At the DFT (LDA) level, ordered Ba$_{0.5}$Sr$_{0.5}$RuO$_3$ (space group Imm2) ((001)-plane biaxial strain: -2%) shows a maximum distance from Ru to its first-shell neighbors of 1.965 angstrom and a strain perpendicular to the (001) plane of 1.814 %.